| crystal | symmetry | case | method | remark | formation energy per atom [eV atom⁻¹] |
|---|---|---|---|---|---|
| OsRuP₄ | P2/m | - | r²SCAN | - | -0.65 |
| VNb₃C₂N₂ | P4/mmm | - | HSE | - | -0.81 |
| Zr₅ScRu₂Pt₄ | I4mm | - | GGA-PBEsol | - | -0.86 |
| InGa₃Sb₂As₂ | P3m1 | - | GGA-PBEsol | - | -0.15 |
| In₃PAs₂ | Pmm2 | - | PET-OMat-S+D3(BJ) (machine-learned potential) | - | -0.17 |
| BaLa₂ZnO₅ | I4/mcm | - | SevenNet-l3i5 (machine-learned potential) | - | -2.81 |
| BaCaNiSbO₆ | F4̄3m | - | HSE | - | -1.83 |
| Ta3NbW4 | P4/mmm | - | GGA-PBEsol | - | -0.09 |
| Ti₆Fe₄ZnIn | I4/mmm | - | N12 | - | -0.34 |
| BaSrMg₄ | Imm2 | - | HSE | doubtful: it includes the strain energy of another functional's geometry | -0.05 |
| LaGaAsF | P4/nmm | - | GGA-PBEsol | - | -1.73 |
| HfTaNb₇ | Cm | - | PET-OMat-S (machine-learned potential) | - | 0.03 |
| Hg2Mg2STe2Se | Amm2 | - | rSCAN | - | -0.72 |
| Ti6Zn4AlCd | C2/m | - | optPBE-vdW | doubtful | -0.18 |
| Ge₄Te₇Se | P3m1 | - | LDA | - | 0.00 |
| KIrS₂ | P3m1 | - | GGA-PBEsol | - | -0.67 |
| full-Heusler ScCo₂Sn | - | - | HSE | doubtful | -0.52 |
| AlVGe | P4/nmm | - | SevenNet-l3i5 (machine-learned potential) | - | -0.35 |
| CaPt₂SiGe | I4mm | - | SevenNet-l3i5 (machine-learned potential) | - | -0.84 |
| WP | P6₃/mmc | initial structure: wurtzite | GGA-PBEsol | - | 0.26 |
| MgAl₂Te₄ | P4/nbm | - | MACE-MPA-0 (machine-learned potential) | - | -0.47 |
| ScCo₂Pb | Fm3̄m | - | RPA@PBEsol | doubtful: it includes the strain energy of another functional's geometry | -0.13 |
| Mo₂SnPb₃ | Fmm2 | - | GGA-PBEsol | - | 0.27 |
| RuPt | I41/amd | - | r2SCAN+SOC | - | 0.02 |